As vacancy near the Al₂O₃/cation-terminated In₀.₅Ga₀.₅As(001) interface, 2.0 Å into the In0.5Ga0.5As from interface 1, the upper cation-terminated (001) face of In0.5Ga0.5As against Al2O3 by TASK (remark: one site in one model; one charge is only metastable; the same calculation in HSE06 missed its lab check) -> trap energy ET − EV for the +3/+2 transition, with respect to the In₀.₅Ga₀.₅As valence band -0.17 eV
Ga_As near the pseudomorphic In₀.₅Ga₀.₅As/InP(001) heterointerface, 9.6 Å into the In0.5Ga0.5As from interface 2, at a site bonded to 2 Ga + 2 In by DFT-HSE06 (remark: one site in one model; one charge is only metastable; this method missed its lab check) -> trap energy ET − EV for the -1/-2 transition, with respect to the In₀.₅Ga₀.₅As valence band 0.77 eV, distance below the In₀.₅Ga₀.₅As CBM of the Fermi level at which charge states -1 and -2 have equal formation energy -0.25 eV, trap energy ET − EV for the -1/-2 transition, with respect to the InP valence band 1.23 eV, distance below the InP CBM of the Fermi level at which charge states -1 and -2 have equal formation energy 0.09 eV